Computed values

Nb2CN (P4/nmm, #129), +4.5% uniaxial strain along [001], other dimensions held | PBE | density of states within about 0.2 eV of the Fermi energy: 0.489 states/eV per atom | ΔE vs. the undeformed cell: 33.33 meV/atom | longitudinal stress in uniaxial tension (+) or compression (−): 18.45 GPa
ordered In0.5Ga0.5Sb (Pmmn, #59) | PBEsol | density of states within about 0.2 eV of the Fermi energy: 0.397 states/eV per atom
Pb4C3Ge (Amm2, #38), -3% biaxial strain in the (010) plane | r²SCAN | density of states within about 0.2 eV of the Fermi energy: 0.181 states/eV per atom | half-trace of the in-plane stress tensor (compression negative): -3.975 GPa
Mn2LaNaO6 (P4/mmm, #123), +0.8% uniaxial strain along [110] | PBEsol (remark: not the ground state; doubtful) | density of states within about 0.2 eV of the Fermi energy: 0.175 states/eV per atom | spin polarization around the Fermi energy: 98.76 %
Ru3NiSi4 (Pm), -1.2% biaxial strain in the (100) plane | PBEsol | density of states within about 0.2 eV of the Fermi energy: 0.399 states/eV per atom | ΔE vs. the undeformed cell: 4.334 meV/atom | half-trace of the in-plane stress tensor (compression negative): -4.414 GPa
SnAuIn2 (P3m1, #156), on the lattice of In2CuSn | PBE | density of states within about 0.2 eV of the Fermi energy: 0.415 states/eV per atom
cubic antiperovskite AlLa3N | PBE | density of states within about 0.2 eV of the Fermi energy: 0.518 states/eV per atom | G_VRH: 43.82 GPa | E_VRH: 108.0 GPa | elastic modulus C11: 133.1 GPa | elastic modulus C12: 34.39 GPa | elastic modulus C44: 40.48 GPa
TiBi2ZnO6 (P4/mmm, #123) | LDA | density of states within about 0.2 eV of the Fermi energy: 0.062 states/eV per atom | E − E(P4mm): 120.0 meV/atom